First-principles data

1. In vacancy close to the interface between HfO2 and the In-terminated InAs(001) surface, 6.7 Å into the InAs from interface 2, the lower cation-terminated (001) face of InAs against HfO2, at a site bonded to 4 As: HISS (remark: one site in one model; shallow levels aren't counted; the defect moves or rebonds away from this site) equilibrium charge state with EF = E_VBM of InAs 3 e, stable charge state at the CBM of InAs 1 e